DFT results

compound	space group	system	method	formation enthalpy [eV/atom]
AlPN2	C2/m	sheet, 1 layer	rev-vdW-DF2	-0.60